HfSn3S8 (space group R-3m), -1.5% axial strain in the [1-100] direction by DFT (PBE) -> directionally averaged hole effective mass (harmonic mean) 0.947 mₑ, energy difference ΔE with respect to the unstrained lattice 1.122 meV per atom, uniaxial normal stress (compression negative) -0.933 GPa
YAl4BN6 (space group P3m1), P = 12 GPa by r2SCAN meta-GGA -> directionally averaged hole effective mass (harmonic mean) 1.016 mₑ
CdZnCl2Br2 (space group Cm) by PBE+D3(BJ) -> directionally averaged hole effective mass (harmonic mean) 1.129 mₑ
CdHfO3 (space group C2/m) by DFT (PBE) -> directionally averaged hole effective mass (harmonic mean) 1.424 mₑ